{"compound": "Ga3AlP3As", "space_group": "Cm, No. 8", "system": "+0.8% biaxial strain in the (001) plane", "method": "PET-OMAD-S+D3(BJ) (machine-learned potential)", "V/N [Å3/atom]": 20.4}
{"compound": "ordered Hg0.8Zn0.2S", "space_group": "R3m, No. 160", "method": "PET-MAD-S 1.6 (machine-learned potential)", "V/N [Å3/atom]": 24.7}
{"compound": "Na2FeO4", "space_group": "Cmcm, No. 63", "system": "-2.4% biaxial strain in the (001) plane, other dimensions held", "method": "PET-OMat-S (machine-learned potential)", "softest optical mode frequency at q = 0 (negative if unstable) [1/cm]": -36.80}
{"compound": "RuV3O9", "space_group": "C2/c, No. 15", "method": "DFT (r2SCAN)", "net magnetization [Bohr magnetons per atom]": 0.08}